Calculated properties

When a surface Hf atom (bonded to 6 O; 0.8 Å below the adsorbate-free surface's top heavy atom) beside intact adsorbed CO on clean monoclinic HfO2(001) surface (surface coverage 0.95 nm⁻²) is calculated with r2SCAN ΔSCF on r2SCAN+rVV10 geometries (remark: its lab check passed, but had no case like this; the surface is metastable, as it has a lower form; its calibration, in a metal, may not carry over; a bond of the surface opens; less sure for a transition metal in a compound), the core-level Hf 4f7/2 binding energy (from the vacuum level of the adsorbate-free surface, calibrated to one measured line) is 22.28 eV.